DFT results

Mo2 O6 V1 (110) [No. 136], O termination above 2 O
functional: r²SCAN
change in distance of the outermost O atoms from the slab midplane on relaxation: -0.11 Å

B2 La1 Os2 (111) [No. 70], La termination above B
functional: r²SCAN
change in distance of the outermost La atoms from the slab midplane on relaxation: -0.03 Å

Cs3 F6 Y1 (112) [No. 139], F termination above 2 F
functional: r²SCAN
change in distance of the outermost F atoms from the slab midplane on relaxation: -0.58 Å

A15 Ti₃Ir (100), a half-occupied layer of Ti₂Ir termination above Ti
functional: r²SCAN
change in distance of the outermost Ti atoms from the slab midplane on relaxation: -0.28 Å
change in distance of the outermost Ir atoms from the slab midplane on relaxation: -0.30 Å

Fe1 O6 Ru1 Sr1 (112̄2) [No. 149], O termination above 2 O
functional: r²SCAN+U
change in distance of the outermost O atoms from the slab midplane on relaxation: -0.18 Å

HfRh4Zn2Si [P4/mmm], (001) surface, ending in half a plane of ZnSi over 2 Rh
functional: r²SCAN
change in distance of the outermost Zn atoms from the slab midplane on relaxation: -0.04 Å
change in distance of the outermost Si atoms from the slab midplane on relaxation: -0.62 Å

gallium iodate (112̄0) [No. 173], a half-occupied layer of Ga termination above O
functional: r²SCAN
change in distance of the outermost Ga atoms from the slab midplane on relaxation: -0.89 Å

hexavanadium tridecaoxide (115) [No. 69], O (out of 5 O) termination above 4 O (out of 5 O) and V
functional: r²SCAN
change in distance of the outermost O atoms from the slab midplane on relaxation: -0.04 Å

Ca2RhCuGa [Imm2], (010) surface, ending in Ca over RhCuGa
functional: r²SCAN
change in distance of the outermost Ca atoms from the slab midplane on relaxation: -0.13 Å

Bi2 Ca3 O1 (010) [No. 63], Ca termination above Bi
functional: r²SCAN+rVV10
change in distance of the outermost Ca atoms from the slab midplane on relaxation: -0.19 Å

Br1 Re3 S4 (001) [No. 14], S termination above ReS₂
functional: r²SCAN
change in distance of the outermost S atoms from the slab midplane on relaxation: 0.01 Å

baylissite (K₂Mg(CO₃)₂·4H₂O), (100) surface plane, H termination above O
functional: r²SCAN+rVV10
change in distance of the outermost H atoms from the slab midplane on relaxation: -0.02 Å